r²SCAN+rVV10 + harmonic transition-state theory on rescaled r²SCAN geometries and vibrations gives F_i diffusion in TiSi2 in Fddd, no. 70 (a < b < c setting, along [010], the slowest diffusion direction) (remark: not checked against measurements; most of the impurity would be trapped at vacancies, so a measured diffusivity would be lower) a log₁₀ D (D in m²/s) at 100 °C of -14.6, a log₁₀ D (D in m²/s) at 400 °C of -11.2, a log₁₀ D (D in m²/s) at 800 °C of -9.6, an activation energy for diffusion from the Arrhenius slope at 400 °C of 0.57 eV and a log10 D_0 (D_0 in m²/s, T = 400 °C) of -6.9.